rhombohedral LaAlO3 [R-3c], Ag migration by the interstitial mechanism, path: the lowest for long-range travel, charge +1; r2SCAN (remark: rough, as the host's stress is far from linear; a rival form or path lies close; not checked against measurements); migration volume (positive if pressure raises the barrier) 5.2 Å³; slope of the migration barrier with tensile biaxial strain in the (001) plane -34 meV/%; slope of the migration barrier with tensile strain under uniaxial stress along [100] (minimum over orientations) -131 meV/%; slope of the migration barrier with tensile strain under uniaxial stress along [100] (maximum over orientations) 85 meV/%
carborundum (SiC) [P6_3mc], interstitial nitrogen at the basal 30° Shockley partial with an silicon core, 4H polytype, Burgers vector 1/3⟨1-100⟩, line along ⟨11-20⟩, glide plane (0001), core structure: glide set, with its core atoms paired along the line, one defect per 12.3 Å of line; r2SCAN (remark: not checked against measurements); transition level above the bulk valence band (+1/-1, at the core) 1.52 eV; transition level above the bulk valence band (+3/+1, in the bulk) 0.36 eV; transition level above the bulk valence band (+1/0, in the bulk) 0.58 eV; transition level above the bulk valence band (0/-1, in the bulk) 1.67 eV
amorphous ternary oxide containing indium and gallium in a mole ratio of 1 to 1, Ga atom (bonded to 4 O; to 5 O without the defect; 2.41 Å from the defect) at an O vacancy (charge +2; the missing O was bonded to 3 In and 1 Ga; nearest metals In at 2.3 Å, Ga at 2.4 Å, In at 2.6 Å, In at 2.8 Å and In at 3.8 Å); r2SCAN (remark: not checked against measurements; a learned potential made the glass; without the cell's charged background, about 0.2 eV higher per unit of positive charge; with the core hole its sign may differ); initial-state Ga 1s binding-energy shift (relative to its element's mean in the defect-free film) 0.18 eV; initial-state Ga 1s binding-energy shift (relative to the same atom without the defect) 0.13 eV
β-gallia [C2/m], Mo incorporated on the Ga sublattice, Ga site with O coordination number 4 and average bond distance 1.84 Å, supercell moment 0 μB for charge +3, 1 μB for charge +2, metastable atomic arrangement for charge +2; r2SCAN (remark: such values missed their lab check); emission width at 0 K (electron capture at charge +3) 0.46 eV
a free-standing (011) film of 12 cation layers cut from polar orthorhombic (Pca21) ZrO2, polar axis c, bare; r2SCAN+rVV10 (remark: not checked against measurements; it may have no barrier to the lower form; only metastable); mean cation Bader charge in cation layer 1 (counted from the polarization's positive face) 2.59 e; mean cation Bader charge in cation layer 2 (counted from the polarization's positive face) 2.65 e; mean cation Bader charge in cation layer 3 (counted from the polarization's positive face) 2.66 e; mean cation Bader charge in cation layer 4 (counted from the polarization's positive face) 2.69 e; mean cation Bader charge in cation layer 5 (counted from the polarization's positive face) 2.68 e; mean cation Bader charge in cation layer 6 (counted from the polarization's positive face) 2.68 e
Y+W co-substituted HfO2 with the tetragonal P42/nmc structure (cation-site fractions: 12.5% Y, 6.25% W), zero stress, one Hf26Y4W2O64 special quasirandom structure (SQS); LDA (remark: the same calculation in r2SCAN+rVV10 missed its lab check; the tetragonal cell is distorted, and is tetragonal only on average); energy relative to the polar Pca21 phase -5.5 meV per formula unit
migration of Al along a Σ3 [1-10](112) symmetric tilt grain boundary in fcc-Ir; r2SCAN (remark: this method missed its lab check; may depend on the cell's width); activation energy in the easiest direction minus the bulk's -1.12 eV; activation energy in the easiest direction minus the bulk's, plus the segregation energy -1.23 eV
amorphous In-Ga-Zn oxide (In:Ga:Zn = 10:1:1), O atom (of a hydroxyl; neighbours In at 2.14 Å (which has 5 O), In at 2.17 Å (6 O); H at 0.966 Å; 0.97 Å from the defect) at interstitial H (charge +1; as a hydroxyl; nearest metals In at 2.8 Å, Zn at 2.8 Å, In at 2.9 Å, Ga at 3.4 Å and In at 3.7 Å), 1 eV broadening, energy scale calibrated to ZnO's measured peak; LAK with a full core hole on r2SCAN geometries (remark: such values missed their lab check; a learned potential made the glass; includes a lasting rearrangement of the glass); onset of the O K-edge absorption (where the cross-section reaches 0.25 Mb) 533.03 eV; centroid of the O K-edge absorption (over 528 to 548 eV) 538.99 eV; peak energy of the O K-edge absorption (1st of 4 peaks) 534.7 eV; peak energy of the O K-edge absorption (2nd of 4 peaks) 536.6 eV; peak energy of the O K-edge absorption (3rd of 4 peaks) 539.1 eV; peak energy of the O K-edge absorption (4th of 4 peaks) 544.2 eV
an intermediate of the gas-phase ligand exchange Sc(N(CH3)2)3 + BH3 → ScH(N(CH3)2)2 + BH2N(CH3)2, singlet, with both the old and the new bonds; ωB97X-D3(BJ); entropy at 298 K and 1 bar relative to the separated reactants -159.0 J/(mol K); Sc-B distance (additional bond between the two reactants) 2.36 Å; Sc-B Mayer bond order (additional bond between the two reactants) 0.32; Sc-H distance (additional bond between the two reactants) 2.23 Å; Sc-H Mayer bond order (additional bond between the two reactants) 0.18; total Hirshfeld charge on the first reactant's atoms 0.23 e
amorphous indium gallium zinc oxide with an atomic ratio of In:Ga:Zn = 1:1:2, In atom (with a share of the trapped electrons; neighbours O at 2.17, 2.18, 2.50 and 2.53 Å; nearest metal Zn at 2.66 Å; 1.79 Å from the defect) at an O vacancy holding one H (charge -1; as H on metal; the missing O was bonded to 1 In and 3 Zn; nearest metals Zn at 1.7 Å, In at 1.8 Å, Zn at 2.2 Å, Zn at 2.5 Å and Zn at 3.5 Å); HSE06 ΔSCF on r2SCAN geometries (remark: not checked against measurements; a learned potential made the glass; it may ionize in a larger cell; metals trap two of the electrons, and in HSE06 such forms are almost never as stable as charge +1; without the cell's charged background, about 0.2 eV higher per unit of positive charge); core-level In 3d binding-energy shift (relative to its element's mean in the defect-free film) -0.92 eV
C-type yttrium(III) oxide, Sb incorporated on the Y sublattice, ground-state configuration in each charge state; r2SCAN (remark: not checked against measurements); transition level above valence band (+2/0) 2.41 eV; pressure coefficient of the transition level's height above the valence band (+2/0) 34 meV/GPa; pressure coefficient of the transition level's depth below the conduction band (+2/0) -7 meV/GPa
germanium (Ge), pair made of a substitutional C impurity and a Ge vacancy, at the measured lattice, charge -2, spin 1, about Cs symmetry, nucleus: Ge with 4 Ge at 2.46 to 2.49 Å, 7.11 Å from the atom with the most spin, mean of 2 alike; HSE06; net spin on the atom (in its Voronoi cell) 0.038 electrons; net s spin on the atom (in its PAW sphere) 0.003 electrons; net p spin on the atom (in its PAW sphere) 0.020 electrons; net d spin on the atom (in its PAW sphere) 0.001 electrons
W_Hf near the amorphous HfO2/WSe2 monolayer heterointerface, 2.7 Å deep in the a-HfO2 layer measured from interface 1, bonded to 7 O; TASK (remark: one site in one model; includes a wider rearrangement of the stack; not converged with the cell's size; the same calculation in HSE06 missed its lab check); effective correlation energy U (charge 0) 0.80 eV; effective correlation energy U (charge -1) -0.19 eV
oxygen-transfer redox reaction IrCl3(g) + N2O(g) → IrOCl3(g) + N2(g); ωB97X-D3(BJ); Ir-O distance (new bond in the first product) 1.66 Å; Ir-O Mayer bond order (new bond in the first product) 1.86; Hirshfeld charge on the Ir in the first product 0.51 e
gallium(III) antimonide (GaSb), Be incorporated on the Ga sublattice; HSE06 + a hydrogenic model with r2SCAN's band mass (remark: an unsure finite-size correction; spin-orbit coupling matters here, and is left out; not checked against measurements); transition level above valence band (0/-1) 0.02 eV; transition level below conduction band (0/-1) 0.86 eV
GaAl3P4 [P-43m], Rh incorporated on the Ga sublattice, ordered phase of the alloy; DD-RSH-CAM (remark: less sure for a partly filled d or f shell; a charge may not be stable); transition level above valence band (+2/+1) 0.20 eV; transition level below conduction band (+2/+1) 2.27 eV; transition level above valence band (-1/-2) 2.45 eV; transition level below conduction band (-1/-2) 0.01 eV